Calculated properties

With a fit to the RPA's screening (on r²SCAN's bands), we obtain for ZnBeTe₂ (space group P4̄m2, no. 115) a screening wavenumber of 1.19 Å⁻¹.
With a fit to the RPA's screening (on r²SCAN's bands), we obtain for YGa3N4 (space group Cm) a screening wavenumber of 1.38 Å⁻¹.